Computed values

TaPd2Ge3 in P212121
functional: r2SCAN
energy of formation: -0.2 eV per atom

Y₄N₂SeS₂ in C2/m, monoclinic
functional: r2SCAN
energy of formation: -2.2 eV per atom

MgCu₄O₃ in Pm, monoclinic
functional: r2SCAN
energy of formation: -1.1 eV per atom

TlCu₂As in I4̄2d, tetragonal
functional: r2SCAN+rVV10
energy of formation: 0.2 eV per atom

Sb4As2Te3 in P-1
functional: r2SCAN+rVV10
energy of formation: -0.1 eV per atom

BaVO3 in I4/mmm
functional: r2SCANh
energy of formation: -3.0 eV per atom

MoTi₂As₅ in C2/m, monoclinic
functional: r2SCAN+rVV10
energy of formation: -0.5 eV per atom

ZnRhYSi in Cmcm, orthorhombic
functional: r2SCAN
energy of formation: -0.7 eV per atom

D024 Pt₃Zr
functional: r2SCAN
energy of formation: -1.1 eV per atom
lab value: formation enthalpy -552 kJ/mol (298 K)

Pb3InSe3Br in Pm-3m
functional: r2SCAN+rVV10
energy of formation: -0.5 eV per atom

OsAl2 in I4/mmm
functional: r2SCAN
energy of formation: -0.6 eV per atom

SnMn₂ in Fm3̄m, cubic
functional: r2SCAN+rVV10
energy of formation: 0.1 eV per atom